Calculated properties

Cs2Rb2OBr2 (I4/mmm) by PBE0-1/3 (remark: doubtful: it includes the strain energy of another functional's geometry) => formation energy referenced to the I4/mmm phases of Rb₄OBr₂ and Cs₄OBr₂ -27.51 meV atom⁻¹